Simulation summary

harmonic transition-state theory on rev-vdW-DF2 run on surface reaction SiH2Cl2(ads) → SiHCl2(ads) + H(ads) on Co/Si-terminated CoSi(100) initially covered with PF3 at 4.3 per nm², 1.17 nm² cell (remark: this method missed its lab check on clean surfaces' barriers) finished: 200 °C forward rate constant, log10(k/s⁻¹) = 11.7, 300 °C forward rate constant, log10(k/s⁻¹) = 12.0, 400 °C forward rate constant, log10(k/s⁻¹) = 12.1, log₁₀(k_−1/s⁻¹), reverse step, per site with θ = 1 for each reacting adsorbate, T = 300 °C = 10.6, log10(s_r) at 300 °C, with s_r the reactive sticking coefficient without blocking by the layer = 0.0
LAK on r2SCAN geometries run on amorphous In-Zn oxide (In:Zn = 1:3), O atom (bonded to 2 In and 1 Zn at 1.90 to 2.12 Å), defect-free, quenched sample 5 (remark: such values missed their lab check; a learned potential made the glass) finished: ¹⁷O C_Q = -2.93 MHz
PBE0-D3(BJ)/SMD//B3LYP-D4 run on NH3-assisted Si-O hydrolysis step in aqueous etching of SiO2 (modeled by the Si(OSiH3)(OH)F-OSiH3 cluster), 3 further explicit waters, etchant at 1 mol/L, associative path (remark: this method missed its lab check; the change with temperature is unreliable) finished: log10(k_Eyring/s⁻¹) per bond at 80 °C with 1 mol/L etchant = 4.1
DFT (PBEsol) run on antipolar orthorhombic (Pbca) Hf0.5Zr0.5O2 with Tm on 12.5% of the cation sites and compensating vacancies on 3.12% of the O sites, stress-free, one quasi-random Hf14Zr14Tm4O62 cell (remark: not checked against measurements) finished: shortest pseudocubic lattice parameter = 5.049 Å, intermediate axis length of the pseudocubic unit cell = 5.112 Å, longest pseudocubic lattice parameter = 5.244 Å
harmonic transition-state theory on optB88-vdW//rev-vdW-DF2 run on reaction Si2H6* → 2 SiH3* on Rh(111) precovered with 2.5 Me-amd per nm², 1.57 nm² cell, Me-amd: N,N'-dimethylacetamidinate (remark: the same calculation in rev-vdW-DF2 missed its lab check on clean surfaces' barriers; it may split as it lands; the path may rise further; only an estimate, as no saddle converged; further bonds break past the saddle) finished: 200 °C forward rate constant, log10(k/s⁻¹) = 11.4, 300 °C forward rate constant, log10(k/s⁻¹) = 11.4, 400 °C forward rate constant, log10(k/s⁻¹) = 11.4
rev-vdW-DF2 run on C5H6(ad) → C5H5(ad) + H(ad) on the (111) facet of Cu finished: d_TS(C-H), breaking bond = 1.50 Å, magnitude of the imaginary frequency at the transition state in the rigid-slab approximation = 1123 1/cm, Q_ads^TS (Bader, net) = -0.26 e, change in forward activation energy on including zero-point energy = -0.18 eV
DD-PBE0 on HSE06 geometries run on monoclinic ZrO2 (P21/c), Rh on Zr's site, charge 0, spin 1/2, about C1 symmetry, nucleus: O with 1 Rh at 2.07 Å and 3 Zr at 2.17 to 2.29 Å, 2.07 Å from the atom with the most spin finished: ¹⁷O A_iso = 0.23 MHz, anisotropic ¹⁷O hyperfine coupling constant b (A∥ = a + 2b) = -3.09 MHz, e²qQ/h for ¹⁷O = -4.36 MHz, ∫(ρ↑ − ρ↓) dV over the atom's Voronoi cell = 0.012 electrons
RPBE//rev-vdW-DF2 run on H2 adsorbed on Al/Sc-terminated Al3Sc(111) precovered with 16.4 Al per nm², 1.16 nm² cell (remark: the same calculation in rev-vdW-DF2 missed its lab check on clean surfaces; it binds differently on the clean surface) finished: ΔE_ads relative to the clean surface (positive = weaker adsorption) = 0.10 eV
HSE06-D3//r2SCAN+rVV10 run on adsorbed O2 on a bare β-Si3N4 (10-10) surface, coverage 0.76 per nm², intact (remark: not checked against measurements; a bond of the surface opens) finished: adsorption energy, negative when adsorption is favourable = -3.62 eV
TASK on r2SCAN geometries run on Cl-doped ZnTe (F-43m, 2.8×10²⁰ cm⁻³, 1.56% of Te sites substituted), periodic array of neutral dopants, at the undoped r2SCAN+rVV10 lattice, no spin-orbit coupling (remark: not checked against measurements) finished: CBM-referenced L-valley energy of the dopant-free host = 0.262 eV, L-valley energy shift with respect to the CB edge due to doping = 0.218 eV
r2SCAN (VASP) run on BAs (F-43m), Ti on B's site at the coherent twin boundary on (111), a rotation twin, charge +1 (remark: not checked against measurements; uncertain by about 0.005 eV from the potential step across the fault) finished: dopant segregation energy at the site closest to the fault plane, taken from the side of the polar fault with the lower dopant energy, negative values meaning segregation is favored = 0.139 eV, minimum segregation energy over sites near the planar fault, for the side of the polar fault on which the defect has the lower energy, negative if bound to the fault = -0.282 eV
rev-vdW-DF2 run on atomic Si on the W(100) surface, 1.2 Si atoms/nm², most stable site finished: maximum displacement of the host atoms = 0.41 Å, strain energy in the host matrix = 0.38 eV
HSE06-D3(BJ)//r2SCAN+rVV10 with a CCSD(T) cluster correction run on amorphous SiO2 with a surface OH density of 4.1 nm⁻², reaction O-H* + O-BF2* → (O)2BF* + HF (later ligand exchange; following O-H* + BF3 → O-BF2* + HF; the grafted B is bonded to one O and one OH of the surface), 1.45 nm² cell (remark: r2SCAN+rVV10 missed its lab check on barriers; one patch of a glass that a learned potential made) finished: activation energy = 1.16 eV, activation barrier for the reverse reaction, starting from the adsorbed products = 0.67 eV
harmonic transition-state theory on RPBE//rev-vdW-DF2 run on elementary step Al(CH3CH(CH2)CH3)F* → CH3CH(CH2)CH3* + AlF* on NiAl(100) (Al termination) (remark: the saddle has no imaginary mode on a rigid slab; the barrier may be too low, as DFT didn't follow the whole path) finished: 200 °C forward rate constant, log10(k/s⁻¹) = 6.7, 300 °C forward rate constant, log10(k/s⁻¹) = 7.7, 400 °C forward rate constant, log10(k/s⁻¹) = 8.4, log₁₀(k_−1/s⁻¹), reverse step, per site with θ = 1 for each reacting adsorbate, T = 300 °C = 4.2
rev-vdW-DF2//r2SCAN+rVV10 run on Si0.5Ge0.5(100)-(2×1), with one F on each dimer atom, etch step (*Ge)(*Si)GeF2 + F2(g) → (*Si)GeF3 + *GeF (F2 breaking the Ge-Ge back bond; once the site has reacted with 1 F2), at the Ge that starts bonded to F at 1.72, F at 1.78, Si at 2.40 and Ge at 2.43 Å, whose 2.43 Å bond breaks, 1.22 nm² cell (remark: not checked against measurements; one random arrangement of the alloy) finished: ΔE (separated reactants → product) = -5.61 eV, product energy relative to the separated reactants at the best site found = -5.77 eV
HSE06 on r2SCAN geometries run on amorphous In-Ga-O with In:Ga = 1:5, In atom (bonded to 6 O; 2.78 Å from the defect) at interstitial H (charge +1; as a hydroxyl; nearest metals Ga at 2.4 Å, Ga at 2.6 Å, Ga at 2.7 Å, In at 2.8 Å and In at 2.9 Å) (remark: such values missed their lab check, which had only other elements; a learned potential made the glass; the sign means little, as η is near 1) finished: ¹¹⁵In NMR quadrupolar coupling parameter C_Q = 241 MHz
r2SCAN+rVV10 run on layered hexagonal (held flat) AlN with Zn on 16.7% of the cation sites and Ti on 16.7% of the cation sites, clamped to the wurtzite phase's (0001) plane at +1% biaxial strain, one quasi-random Al32Zn8Ti8N48 cell (remark: not checked against measurements) finished: relative energy with respect to the wurtzite film = 260.7 meV per formula unit
rev-vdW-DF2 run on an adatom of Ag on free-standing monolayer InSe (remark: a carrier spreads over the cell; not checked against measurements) finished: binding energy of the free neutral atom to the sheet (positive if bound) = 1.02 eV
DFT (r2SCAN) run on a-InGaZnO (In:Ga:Zn = 3:1:1), O atom (bonded to 1 In and 2 Ga; 3.64 Å from the defect) at interstitial H (charge -1; as H on metal; nearest metals Ga at 1.8 Å, In at 1.9 Å, Zn at 3.0 Å, In at 3.4 Å and In at 3.4 Å) (remark: not checked against measurements; a learned potential made the glass; usually not the lowest form at this charge; without the cell's charged background, about 0.2 eV higher per unit of positive charge; with the core hole its sign may differ) finished: initial-state chemical shift of the O 1s binding energy from its mean in the defect-free film = -0.07 eV, initial-state ΔBE(O 1s) vs. the same atom without the defect = -0.28 eV
r2SCAN+rVV10 run on a shorted capacitor of wurtzite Al0.67Sc0.33N (0001) between Mo(110) electrodes, 8 cation planes thick, ordered alloy with zigzag chains of the rarer cation, bcc Mo strained to fit the film, abrupt single-domain model, with Sc in place of all the outermost cations at its top interface, polarized away from the top interface, planes counted from the interface that the polarization points away from (remark: not checked against measurements) finished: Fermi-level density of states of cation layer 1 = 0.17 per eV per cation, Fermi-level density of states of cation layer 2 = 0.036 per eV per cation, Fermi-level density of states of cation layer 3 = 0.0045 per eV per cation, Fermi-level density of states of cation layer 4 = 0.00079 per eV per cation, Fermi-level density of states of cation layer 5 = 0.00041 per eV per cation, Fermi-level density of states of cation layer 6 = 0.0014 per eV per cation
r2SCAN molecular dynamics run on hydroxylated monoclinic HfO2(-111), with 2.3 terminal OH and 2.3 bridging OH per nm², after adding 6.1 HF per nm², one impact of a neutral 25 eV Ar atom, incident along the normal, aimed at a point 0.1 Å from the highest Hf atom, on a line that passes 1.56 Å from H 0.9 Å above the top and 1.62 Å from H 0.8 Å above the top, slab at 0 K (remark: not checked against measurements; one trajectory, not a mean) finished: exit angle of the HF ejected from the front (from the normal) = 22 degrees, Ar reflection angle (from the surface normal) = 47 degrees, Ar scattering angle on reflection (0 = undeflected) = 133 degrees
BEEF-vdW on rev-vdW-DF2 geometries run on adsorbate-free Al(111) surface, ordered monolayer of the phosphonic acid C11H23O3P (R-PO(OH)2 → RPO3H* + ½ H2, R = undec-10-enyl) (remark: not checked against measurements; a thicker slab binds a little more weakly; a small difference, which magnifies errors) finished: differential reaction energy per molecule from 3.63 to 4.15 molecules/nm² (negative = favorable) = -2.8 eV, differential reaction energy per molecule from 4.15 to 4.84 molecules/nm² (negative = favorable) = -1.6 eV
r2SCAN+rVV10 run on bare silicon (001) surface with a 2×1 reconstruction, band of the rock of SiH2 bonded to Cl and Ge (one mode per cell) at the reacting site after the step SiH3Cl(g) → SiH2Cl* + H* (at the two atoms of one dimer (bare Si and bare Ge)), 2.4 nm² cell (remark: the product may have lower forms) finished: harmonic vibrational wavenumber ν̃ = 475 1/cm, ν̃_harm with H replaced by ²H = 368 1/cm
B2GP-PLYP-D3(BJ)//ωB97X-D3(BJ) run on electron-impact appearance of THF⁺ from gaseous NbCl5(thf), with neutral NbCl5 and 2 e⁻ as co-products, thf: tetrahydrofuran (remark: not checked against measurements) finished: thermodynamic energy threshold E_thr at 0 K = 10.41 eV